[DFT-PBE] zinc-blende Si0.5Ge0.5 (110), 15.8 Å layer with hydrogen surface passivation: film thickness t between the outermost non-hydrogen atom centers = 13.82 Å, minimum interatomic distance excluding H atoms = 2.409 Å